a-InGaZnO$_{4}$ cooled at a rate of 270 × 10¹² K/s, O atom (neighbours Ga at 1.84 Å (which has 4 O), Zn at 1.99 Å (4 O), Zn at 2.04 Å (4 O); 1.84 Å from the defect) at an O vacancy holding one H (charge +1; as H on metal; the missing O was bonded to 1 In and 2 Zn; nearest metals Zn at 1.8 Å, In at 2.2 Å, Zn at 2.3 Å, In at 2.8 Å and Ga at 3.1 Å) by r2SCAN (remark: such values missed their lab check; a learned potential made the glass; includes a lasting rearrangement of the glass; the sign means little, as η is near 1) -> oxygen-17 quadrupolar coupling C_Q 2.69 MHz, asymmetry parameter of the nuclear quadrupole interaction 0.92